DFT results

r²SCAN, an upper bound gives Na3MoO3F3 [R3, No. 146] a depth of the polar well of 357.4 meV per atom and a barrier to reversing the polarisation of 357.4 meV per atom.
rev-vdW-DF2 predicts that Cd(OH)2 [P2_1, No. 4] has a depth of the polar well of 55.7 meV per atom and a barrier to reversing the polarisation of 55.7 meV per atom.
rev-vdW-DF2 gives the bismuth tin telluride Bi4SnTe7 [P-3m1, No. 164] a depth of the polar well of 0.0 meV per atom and a barrier to reversing the polarisation of 0.0 meV per atom.
r²SCAN+rVV10 gives CoO(OH) [R3m, No. 160] a depth of the polar well of 2.3 meV per atom and a barrier to reversing the polarisation of 2.3 meV per atom.
r²SCAN+rVV10, an upper bound predicts that the sodium niobium selenide NaNbSe2 [P6_3/mmc, No. 194] has a depth of the polar well of 0.0 meV per atom and a barrier to reversing the polarisation of 0.0 meV per atom.
r²SCAN, an upper bound gives GeF3 [P2_1/c, No. 14] a depth of the polar well of 0.0 meV per atom and a barrier to reversing the polarisation of 0.0 meV per atom.
r²SCAN+rVV10 predicts that AlO(OH) [Pmn21] has a depth of the polar well of 9.7 meV per atom and a barrier to reversing the polarisation of 9.7 meV per atom.
r²SCAN+D4 predicts that the bismuth telluride Bi2Te3 [C2/m, No. 12] has a depth of the polar well of 0.0 meV per atom and a barrier to reversing the polarisation of 0.0 meV per atom.